Simulation summary

When ScGa$_{3}$In$_{2}$N$_{6}$ (#6) is calculated with LDA (remark: doubtful: it includes the strain energy of another functional's geometry), the formation energy referenced to the P21/m phases of Sc$_{2}$InN$_{3}$ and Ga$_{2}$InN$_{3}$ is -22.65 meV per atom.